Simulation summary

formula, symmetry, functional, remark, mixing enthalpy with respect to I-42m Ca2SiTe4 and I-42m Zn2SiTe4 [meV atom⁻¹]
tetragonal ZnCaSiTe4, I-4, PBEsol, doubtful: the cell and its end members may not have kept one structure, -19.27